Crystal	Case	Theory	Remark	Result
amorphous In-Ga-O with In:Ga = 3:1	In atom (bonded to 6 O at 2.11 to 2.21 Å), quenched structure 2, no defects	LAK on r²SCAN geometries	such values missed their lab check, which had only other elements; a learned potential made the glass	C_Q(¹¹⁵In) 74 MHz
a-In–Ga–Zn–O with cation ratio In:Ga:Zn = 5:1:6	In atom (bonded to 5 O; 2.73 Å from the defect) at interstitial H (charge +1; as a hydroxyl; nearest metals Zn at 2.6 Å, In at 2.7 Å, In at 2.7 Å, In at 2.9 Å and Zn at 2.9 Å)	HSE06 on r²SCAN geometries	such values missed their lab check, which had only other elements; a learned potential made the glass	C_Q(¹¹⁵In) -199 MHz
InGaZnO₄ in the amorphous state	In atom (bonded to 4 O and 1 H; to 5 O without the defect; 2.01 Å from the defect) at an O vacancy holding one H (charge +1; as H on metal; the missing O was bonded to 1 In and 2 Zn; nearest metals Zn at 2.0 Å, In at 2.1 Å, Zn at 2.3 Å, Ga at 2.8 Å and Ga at 3.0 Å)	HSE06 on r²SCAN geometries	such values missed their lab check, which had only other elements; a learned potential made the glass	C_Q(¹¹⁵In) -182 MHz
amorphous In-Ga-O with In:Ga = 1:1	In atom (with a share of the trapped electrons; neighbours O at 2.08, 2.14, 2.19 and 2.21 Å; nearest metal In at 2.93 Å; 2.53 Å from the defect) at interstitial H (charge -1; as a hydroxyl; nearest metals Ga at 2.3 Å, In at 2.5 Å, In at 2.7 Å, In at 2.7 Å and In at 2.9 Å)	r2SCAN meta-GGA	such values missed their lab check, which had only other elements; a learned potential made the glass; metals trap two of the electrons, and in HSE06 such forms are almost never as stable as charge +1	C_Q(¹¹⁵In) 247 MHz; electric-field-gradient (EFG) asymmetry η 0.17
a-In–Ga–Zn–O with cation ratio In:Ga:Zn = 2:2:1	In atom (bonded to 5 O; 3.78 Å from the defect) at interstitial H (charge -1; as a hydroxyl; nearest metals Zn at 2.5 Å, In at 2.7 Å, Zn at 2.7 Å, In at 3.0 Å and Ga at 3.1 Å)	HSE06 on r²SCAN geometries	such values missed their lab check, which had only other elements; a learned potential made the glass; metals trap two of the electrons, and in HSE06 such forms are almost never as stable as charge +1	C_Q(¹¹⁵In) 102 MHz
a-In–Ga–Zn–O with cation ratio In:Ga:Zn = 3:1:2	In atom (bonded to 5 O; 3.85 Å from the defect) at interstitial H (charge -1; as H on metal; nearest metals Zn at 1.7 Å, In at 1.9 Å, In at 2.8 Å, Zn at 3.0 Å and Zn at 3.2 Å)	LAK on r²SCAN geometries	such values missed their lab check, which had only other elements; a learned potential made the glass; usually not the lowest form at this charge; includes a lasting rearrangement of the glass	C_Q(¹¹⁵In) 134 MHz
a-In–Ga–Zn–O with cation ratio In:Ga:Zn = 3:1:1	In atom (with a share of the trapped electrons; neighbours O at 2.12, 2.16, 2.33 and 2.39 Å; nearest metal Ga at 2.64 Å; 2.3 Å from the defect) at an O vacancy holding one H (charge -1; as H on metal; the missing O was bonded to 2 In and 2 Zn; nearest metals Zn at 2.0 Å, In at 2.3 Å, In at 2.4 Å, Ga at 2.5 Å and Zn at 2.6 Å)	HSE06 on r²SCAN geometries	such values missed their lab check, which had only other elements; a learned potential made the glass; it may ionize in a larger cell; metals trap two of the electrons, and in HSE06 such forms are almost never as stable as charge +1; the sign means little, as η is near 1	C_Q(¹¹⁵In) 306 MHz; electric-field-gradient (EFG) asymmetry η 0.94
amorphous In-Ga-Zn oxide (In:Ga:Zn = 1:1:4)	In atom (bonded to 5 O; 3.73 Å from the defect) at an O vacancy holding one H (charge -1; as H on metal; the missing O was bonded to 1 In, 1 Ga and 1 Zn; nearest metals Ga at 2.0 Å, In at 2.1 Å, Zn at 2.4 Å, In at 3.2 Å and Zn at 3.5 Å)	HSE06 on r²SCAN geometries	such values missed their lab check, which had only other elements; a learned potential made the glass; it may ionize in a larger cell; metals trap two of the electrons, and in HSE06 such forms are almost never as stable as charge +1; the sign means little, as η is near 1	C_Q(¹¹⁵In) 207 MHz
a-In–Ga–Zn–O with cation ratio In:Ga:Zn = 2:1:1	In atom (bonded to 5 O; 2.25 Å from the defect) at an O vacancy (charge +2; the missing O was bonded to 2 In and 1 Ga; nearest metals In at 2.3 Å, Ga at 2.4 Å, In at 2.4 Å, In at 2.7 Å and Ga at 3.5 Å)	LAK on r²SCAN geometries	such values missed their lab check, which had only other elements; a learned potential made the glass; includes a lasting rearrangement of the glass	C_Q(¹¹⁵In) 172 MHz
amorphous In-Ga-Zn oxide (In:Ga:Zn = 1:4:1)	In atom (bonded to 5 O; 3.36 Å from the defect) at an O vacancy (charge 0; the missing O was bonded to 1 In and 2 Ga; nearest metals Ga at 1.3 Å, Ga at 1.6 Å, In at 2.2 Å, In at 3.4 Å and Ga at 3.4 Å)	HSE06 on r²SCAN geometries	such values missed their lab check, which had only other elements; a learned potential made the glass	C_Q(¹¹⁵In) 251 MHz
In₂O₃ in the amorphous state	In atom (bonded to 6 O and 1 H; to 7 O without the defect; 2.03 Å from the defect) at interstitial H (charge -1; as H on metal; nearest metals In at 1.9 Å, In at 2.0 Å, In at 2.8 Å, In at 2.8 Å and In at 3.3 Å)	HSE06 on r²SCAN geometries	such values missed their lab check, which had only other elements; a learned potential made the glass; usually not the lowest form at this charge	C_Q(¹¹⁵In) -135 MHz
a-In–Ga–Zn–O with cation ratio In:Ga:Zn = 4:2:3	In atom (with a share of the trapped electrons; neighbours O at 2.13, 2.13 and 2.26 Å; nearest metal In at 2.81 Å; 1.49 Å from the defect) at an O vacancy (charge 0; the missing O was bonded to 3 In; nearest metals In at 1.5 Å, In at 2.1 Å, In at 2.5 Å, Zn at 2.8 Å and Zn at 3.3 Å)	r2SCAN meta-GGA	such values missed their lab check, which had only other elements; a learned potential made the glass	C_Q(¹¹⁵In) 268 MHz; electric-field-gradient (EFG) asymmetry η 0.48
a-In–Ga–Zn–O with cation ratio In:Ga:Zn = 1:2:1	In atom (bonded to 5 O and 1 H; to 6 O without the defect; 2.02 Å from the defect) at an O vacancy holding one H (charge +1; as H on metal; the missing O was bonded to 1 In, 2 Ga and 1 Zn; nearest metals Ga at 1.8 Å, In at 2.0 Å, Ga at 2.5 Å, Zn at 2.6 Å and Ga at 3.7 Å)	r2SCAN meta-GGA	such values missed their lab check, which had only other elements; a learned potential made the glass	C_Q(¹¹⁵In) 92 MHz; electric-field-gradient (EFG) asymmetry η 0.38
amorphous In-Zn oxide (In:Zn = 1:3)	In atom (bonded to 5 O at 2.03 to 2.24 Å), defect-free, quenched sample 3	LAK on r²SCAN geometries	such values missed their lab check, which had only other elements; a learned potential made the glass	C_Q(¹¹⁵In) 113 MHz
a-In–Ga–Zn–O with cation ratio In:Ga:Zn = 5:1:3	In atom (bonded to 6 O at 2.06 to 2.61 Å), quenched structure 3, no defects	r²SCAN with semicore states	such values missed their lab check, which had only other elements; a learned potential made the glass	C_Q(¹¹⁵In) -289 MHz
a-In–Ga–Zn–O with cation ratio In:Ga:Zn = 10:1:1	In atom (bonded to 6 O; 3.20 Å from the defect) at interstitial H (charge +1; as a hydroxyl; nearest metals In at 2.5 Å, In at 2.6 Å, In at 2.6 Å, In at 2.9 Å and In at 3.1 Å)	r2SCAN meta-GGA	such values missed their lab check, which had only other elements; a learned potential made the glass	C_Q(¹¹⁵In) -137 MHz; electric-field-gradient (EFG) asymmetry η 0.32